With DFT-r2SCAN, we obtain for YNiP (space group P63/mmc) a formation energy from the elements of -1.3 eV/atom.

Calculations on SrTiF4 (space group I41/amd) with DFT-r2SCAN yield a maximum atomic magnetic moment μ_max of 1.50 Bohr magnetons, a net magnetization of 0.29 T and a ferromagnetic stabilization energy relative to the lowest competing magnetic order of 2 meV per magnetic atom.

Calculations on CsCoF4 (space group P4/nmm) with r2SCAN+U yield a formation energy from the elements of -2.5 eV/atom.

With PBEsol+U+V, we obtain for Ni3MnFe2O8 (space group R-3m) (element: Ni) an average U value from linear response theory of 8.19 eV, a metal–ligand Hubbard ⟨V⟩ (LR) of 0.92 eV and a d character of the VBM (PBEsol+U+V) of 18 %.

Calculations on Ce4Ni3Pt (space group Pmm2) with DFT-r2SCAN yield a formation energy from the elements of -0.5 eV/atom.

Calculations on Ni3ZnB (space group Pm-3m) with DFT-r2SCAN yield a theoretical band gap of 0.0 eV.

With DFT-r2SCAN, we obtain for PuO3 (space group Pm-3m) a formation energy from the elements of -2.5 eV/atom.

With DFT-r2SCAN, we obtain for InAlN2 (space group Pna21) a V/N of 13 Å^3/atom.

With DFT-HSE06, we obtain for VMnFeSi (space group F-43m) a theoretical E_g (direct) of 1.12 eV.

Calculations on TiBr3 (space group Cmcm) with r2SCAN+U+rVV10 (remark: the magnetic order is undecided) yield a net spin moment of 0.2 Bohr magnetons per atom.

With DFT-r2SCAN, we obtain for SrEuGa4H4 (space group P-3m1) a shear elastic modulus of 48.7 GPa and an elastic modulus of 111 GPa.

With r2SCAN+rVV10, we obtain for K3Bi (space group P63/m) a net spin moment of 0.0 Bohr magnetons per atom.